At the r2SCAN+D3(BJ) level, the (11-20) As1 Be1 H1 Sr1 surface (P3m1) (4.0 Å film) shows a γ_surf of 0.9 J/m2.
At the PBEsol level, Hf1 N4 Nb2 W1 (P-6m2) shows an average volume per atom of 11 Å³/atom.
According to OFR2, a substitutional La impurity at the Hf site (6-fold site) in Ca4 Hf4 O11 (Pm) (1 in 8) (remark: doubtful: it includes the strain energy of another functional's geometry) has a substitution energy E_sub of 1.0 eV.
At the r2SCAN level, Se substituting for S in MnNi3S4 (P-43m) (1 in 16) shows a unit cell dimension a of 5.120 angstrom, an avg. dopant–NN distance (4 neighbors) of 2.307 angstrom and a per-atom volume change ΔV/V_0 of 0.756 %.
According to mBEEF, a neutral Mg vacancy defect (site 1 of 2) in Cu1 Mg2 (Fddd) (36-atom cell) has an electronic DOS in a window of about ±0.4 eV centered on the Fermi energy of 0.324 states/eV per atom.
At the SevenNet-0+D3(BJ) (machine-learned potential) level, a two-dimensional structure of ordered Sb2S1.5Se1.5 (Pmc21) (2 layers) shows a cleaving energy of 0.5 J/m2.
At the rVV10 level, a substitutional As impurity at the P site in Al1 P1 Se3 (C2/m) (1 in 6) shows a calculated largest eigenvalue gap in the neighborhood of the Fermi level of 0.535 eV and a calculated gap between the highest occupied and lowest unoccupied levels of 0.535 eV.
According to PBEsol, B2 N1 P1 (Pmn21) has a minimum optical phonon frequency ω_min at the Γ point (imaginary modes negative) of 205.6 cm-1.
According to r2SCAN, the (110) Ag1 Au1 La2 Mg4 surface (Amm2) (6.0 Å film) has a γ_surf of 1.1 J/m2.
According to PBEsol, the (110) Si4 Ta1 W1 surface (P4/mmm) (11.4 Å film) has a WF of 4.3 eV.
According to PBEsol, Co4 Mn1 Y1 (F-43m) has an electronic DOS in a window of about ±0.4 eV centered on the Fermi energy of 1.083 states/eV per atom, a spin polarization near the Fermi level of -58.43 % and a maximum local spin moment of 3.697 μ_B.
At the rSCAN level, a substitutional Pt impurity at the Au site in Au1 Ni1 Sb1 (F-43m) (1 in 8) (remark: doubtful: it includes the strain energy of another functional's geometry) shows a substitution energy E_sub of -0.3 eV.
At the PBEsol+D3(BJ) level, the (010) ordered GaP0.5Sb0.5 surface (Cm) (10.2 Å film) shows a VBM depth below vacuum of 4.8 eV.
At the r2SCAN+SOC level, a neutral Pd vacancy defect (next to 8 Pd and 4 Sb) in Cu2 Pd5 Sb1 (C2/m) (32-atom cell) shows an electronic DOS in a window of about ±0.4 eV centered on the Fermi energy of 0.384 states/eV per atom.
According to HSE06, the (100) Al2 Ru1 surface (Fddd) (10.6 Å film) has a WF of 4.6 eV.
At the r2SCAN level, the (100) Ni2 P2 Sr1 surface (I4/mmm) (3.9 Å film) shows a γ_surf of 0.9 J/m2.
According to OFR2, Nb3 Pb1 Sn2 Zr3 (P-62m) has an electronic DOS in a window of about ±0.4 eV centered on the Fermi energy of 0.998 states/eV per atom.
At the HSE06 level, a substitutional Ta impurity at the Sn site in NaCl-type SnTe (1 in 16) (remark: doubtful: it includes the strain energy of another functional's geometry) shows a substitution energy E_sub of 2.0 eV.
According to PBEsol, a (001) thin film of Fe5 Ge1 Ni6 (about 10 Å thick (on the ordered crystal's own axes), with Mn for the outermost Fe) has an electronic DOS in a window of about ±0.2 eV centered on the Fermi energy of 0.777 states/eV per atom, a spin polarization near the Fermi level of -29.51 % and a maximum local spin moment of 3.797 μ_B.
According to optPBE-vdW, the (100) Ge2 Mo1 Zr2 surface (P4/mbm) (10.2 Å film) has an electronic DOS in a window of about ±0.2 eV centered on the Fermi energy of 0.870 states/eV per atom.
At the r2SCAN+rVV10 level, the (110) surface of ScFeAl2 (P4/mmm) (6.2 Å film) (remark: doubtful) shows a spin polarization near the Fermi level of -6.59 %.
At the EAM (force field) level, Ni2 Ta5 Ti1 (P-4m2) shows an average volume per atom of 16 Å³/atom.
At the GFN1-xTB (tight binding) level, Al3 Ga4 In1 P6 Sb2 (Pm) (remark: doubtful: it includes the strain energy of another functional's geometry) shows a mixing energy relative to In2Ga2P3Sb and Al2Ga2P3Sb in the R3m structure of -63.93 meV per atom.
At the PBEsol level, Ag5 F8 La1 (I-4m2) shows a formation enthalpy of -1.8 eV atom⁻¹.